Computed values

HSE12s gives the Sn1 Ta8 (1 1 0) surface (I4/mmm, tetragonal) (thickness t = 6.9 Å) an electron work function of 4.86 eV.
PET-OMat-S (machine-learned potential) predicts that Ca2IrZn6 (P-3m1) has a c44 of 31.27 GPa, a ν_VRH of 0.341, a polycrystalline longitudinal elastic wave velocity vl of 3.778 km/s, a speed of sound (shear waves, polycrystal) of 1.857 km/s and an elastic-constant Debye temperature TD of 234.8 K.
DFT-HSE06 predicts that the Pt1 Si1 Zr1 (10-10) surface (P63mc, hexagonal) (thickness t = 14.6 Å) has an electron work function of 4.94 eV.
PET-MAD-S 1.6 (machine-learned potential) predicts that a Bi(Sc) center in O1 Sc1 Zr3 (Pm-3m, cubic) (1 of 8 replaced) has a substitution energy of -0.70 eV.
DFT-r2SCAN gives the Ga3 Mg1 Pt3 (10-11) surface (R-3, rhombohedral) (thickness t = 11.0 Å) a surface formation energy of 1.30 J m-2.
DFT-HSE06 predicts that Sr3Ga2O6 (I4/mmm) has a volume of 13.6 Å³/atom.
PBEsol+SOC predicts that the Cu1 Mn1 Se3 Sr1 (0 1 0) surface (P21/m, monoclinic) (thickness t = 3.9 Å) has an electron work function of 4.70 eV.
BEEF-vdW predicts that Au1 Br2 K2 Rb1 (Imm2, orthorhombic) has a Rb3AuBr2–K3AuBr2 mixing energy (Immm endmembers as reference) of 3.701 meV/atom.
DFT-HSE06 predicts that an As(P) center (site 1 of 2) in O14 P4 Sr1 V2 (P-1, triclinic) (1 of 8 replaced) (remark: doubtful) has a theoretical width of the largest electronic gap close to EF of 3.167 eV.
DFT-r2SCAN predicts that L12 VPt3 has a density of states N(E) averaged over approximately EF ± 0.4 eV of 0.873 states/eV per atom, a spin polarisation in the vicinity of the Fermi level of 55.04 %, a max. atomic spin moment ms of 1.759 μ_B and an orbital moment of the most magnetic element of 0.018 μ_B. Experimentally, VPt3 (phase not stated) has an ordered moment of 1 μB (for V, 1.7 K, atomically ordered).
vdW-DF-cx predicts that the In1 O4 Ta1 (0 0 1) surface (C2/m, monoclinic) (thickness t = 19.9 Å) has an ionisation energy of 8.29 eV.
DFT-HSE06 predicts that a Zr(Nb) center (site 2 of 2) in C5 Nb2 Ta2 Ti1 (R3m, rhombohedral) (1 of 8 replaced) has a density of states N(E) averaged over approximately EF ± 0.4 eV of 0.261 states/eV per atom.
DFT-PBEsol gives the Sc2 Si1 Te1 (10-10) surface (R-3m, rhombohedral) (thickness t = 4.5 Å) a density of states N(E) averaged over approximately EF ± 0.2 eV of 0.858 states/eV per atom.
PET-OMAD-S (machine-learned potential) predicts that As2 Ga1 In5 N3 P1 (Cm, monoclinic) has a polycrystalline shear modulus in the Voigt-Reuss-Hill approximation of 31.96 GPa, an E_VRH of 85.07 GPa, a largest normal-mode wavenumber at the simulation cell's Brillouin-zone center of 547.7 cm-1, an In6N3PAs2–Ga6N3PAs2 mixing energy (P31m endmembers as reference) of -38.06 meV/atom, a ν_VRH of 0.331 and an empirical-model Hv of 4.826 GPa.
DFT-PBEsol gives the (110) surface of ScZrPtPd (F-43m) (4.6 Å film) an electron work function of 3.68 eV.
DFT-HSE06 gives the Ba1 Co2 Si2 (1 0 1) surface (I4/mmm, tetragonal) (thickness t = 11.1 Å) an electron work function of 4.03 eV.
DFT-PBEsol predicts that the (110) surface of PbCO2Cl (C2/m) (12.4 Å film) has a theoretical band-gap energy of 2.94 eV.
r2SCAN+rVV10 predicts that a neutral Si(Rh) center in Cu1 Rh1 Sc1 Si2 (I-4m2, tetragonal) (25 atoms per supercell, pure elements as reference) has an E_f of 1.96 eV.
DFT-r2SCAN gives ordered Ca3Si0.5Ge0.5O (Fm-3m, cubic) a crystal density of 2.963 g cm⁻³, an average nearest-neighbour interatomic distance of 2.551 angstrom, a length of lattice vector a of 9.422 angstrom, a mean nearest-neighbour (NN) distance of germanium for a coordination number of 12 of 3.331 angstrom and a mean nearest-neighbour (NN) distance of silicon for a coordination number of 12 of 3.331 angstrom.
RS-DDH gives an In(Ge) center in Ge1 O4 Sr2 (Fddd, orthorhombic) (1 of 4 replaced) a theoretical width of the largest electronic gap close to EF of 3.994 eV, a theoretical HOMO-LUMO gap of 1.984 eV, a total spin magnetic moment of the cell of 1 μ_B and a max. atomic spin moment ms of 0.242 μ_B.
DFT-r2SCAN predicts that the Ge2 Ni1 Sr1 (11-20) surface (R-3m, rhombohedral) (thickness t = 8.0 Å) has a surface formation energy of 0.89 J m-2.
rSCAN predicts that As1 Au2 Ba2 Bi1 Pt2 Sb2 (Pm, monoclinic) has a density of states N(E) averaged over approximately EF ± 0.4 eV of 0.330 states/eV per atom.
TM predicts that a neutral Cu-on-Pt antisite in Pt2CuGa (I4/mmm) (32-atom cell, from the pure elements) (remark: doubtful: it includes the strain energy of another functional's geometry) has an E_f of 0.75 eV.
TM predicts that a Zn(Al) center in Al3 Pt2 Y1 (P-3m1, trigonal) (1 of 27 replaced) has a density of states N(E) averaged over approximately EF ± 0.4 eV of 0.388 states/eV per atom.
BEEF-vdW predicts that a neutral V(Ir) center in Ge1 Hf1 Ir1 (P63mc, hexagonal) (36 atoms per supercell, pure elements as reference) (remark: doubtful: it includes the strain energy of another functional's geometry) has an E_f of 1.56 eV.
PET-MAD-S 1.6 (machine-learned potential) predicts that Ga1 La1 Pd2 (P63/mmc, hexagonal) has a formation energy of -0.90 eV/atom.
SevenNet-0 (machine-learned potential) predicts that Ag1 Cu1 F8 Ti1 (P3m1, trigonal) (remark: doubtful: the cell and its end members may not have kept one structure) has a TiAg2F8–TiCu2F8 mixing energy (P-3m1 endmembers as reference) of 6.847 meV/atom.
AM05 gives a F(O) center (site 2 of 2) in Bi1 Li1 O6 Zr2 (R3, rhombohedral) (dopant: F, 8.33%) a total spin magnetic moment of the cell of 0.999 μ_B and a max. atomic spin moment ms of 0.360 μ_B.
DFT-HSE06 gives the (11-20) surface of SrMgPdAg (R3m) (4.6 Å film) (remark: doubtful: it includes the strain energy of another functional's geometry) a surface formation energy of 0.72 J m-2.
DFT-r2SCAN gives a neutral Fe vacancy (site 1 of 2) in YFe6Ga6 (Immm) (26-atom cell, from the pure elements) (remark: doubtful) an E_f of 1.83 eV.
DFT (LDA) predicts that a neutral Al(As) center (site 1 of 4) in Al6 As7 Ga1 (I-4m2, tetragonal) (supercell of 28 atoms) (remark: doubtful) has a total spin magnetic moment of the cell of 0.486 μ_B and a max. atomic spin moment ms of 0.157 μ_B.
DFT-PBEsol predicts that the Bi1 O2 Pr2 (1 0 1) surface (I4/mmm, tetragonal) (thickness t = 3.8 Å) has an average nearest-neighbour interatomic distance of 2.400 angstrom, a slab thickness between the outermost nuclei of 2.005 angstrom and a shortest interatomic distance of 2.202 angstrom.